Ru₂Ta₂Zr (Cmcm, #63); r2SCAN; density of electronic states at εF: 0.59 per eV per atom
GaZnRhBa (R3m, #160); r2SCAN; density of electronic states at εF: 0.58 per eV per atom
PtIrVNb (Pmmm, #47); r2SCAN; density of electronic states at εF: 0.58 per eV per atom
AlRu₂Y₆ (Immm, #71); r2SCAN; density of electronic states at εF: 0.86 per eV per atom